LaYAl2O6 [I-42m, tetragonal] | WC (remark: doubtful) | hole mass (harmonic mean over directions) 1.077 m_e
YAlN2 [P3m1, trigonal] | PET-OMat-S (machine-learned potential) (remark: without LO-TO splitting) | top optical phonon 690 cm⁻¹
Li2NbBiO6 [R-3, rhombohedral], (0001) in-plane biaxial strain of +0.75% | SevenNet-0 (machine-learned potential) | volume 11.9 Å³ per atom
Fe [Fm-3m] | RPBE (remark: doubtful) | density of states within about 0.2 eV of the Fermi level 1.622 states/eV per atom | mean Fermi velocity 3.743 10⁵ m/s
ordered SnHf0.5Zr0.5O3 [Fm-3m, cubic] | MACE-MPA-0 (machine-learned potential) | lowest optical phonon at the zone centre (negative if imaginary) -213.5 cm⁻¹
MgNiTi2O6 [R3, rhombohedral], (0001) in-plane biaxial strain of +1% | SevenNet-l3i5+D3(BJ) (machine-learned potential) | energy relative to the unstrained cell 2.285 meV/atom | mean in-plane stress, positive in tension 3.562 GPa
ZrPb3 [I4/mmm, tetragonal] | SevenNet-l3i5 (machine-learned potential) | lowest optical phonon at the zone centre (negative if imaginary) 15.00 cm⁻¹
Ga5PAs3Sb [R3m] | PBEsol | shear modulus (Hill average) 39.00 GPa | Young's modulus (Hill average) 97.84 GPa | elastic constant C11 122.8 GPa | elastic constant C12 42.50 GPa | elastic constant C13 32.64 GPa | elastic constant C33 136.1 GPa
GaBi3Al4O12 [R3, rhombohedral] | r²SCAN | mean electron mass 0.63 electron masses
Hf3Au4 [R-3, rhombohedral] | PBEsol | density of states within about 0.4 eV of the Fermi level 0.803 states/eV per atom
PbSnSeTe [R3m, rhombohedral], pressurized to 3 GPa | GW (G0W0 from PBE) (remark: doubtful: the step to a band edge, which was taken from another method's bands, may not hold here) | theoretical band gap 0.00 eV
La3YMn4Si4 [P4mm, tetragonal] | PBE | lattice constant a 3.975 Å | lattice constant c 15.53 Å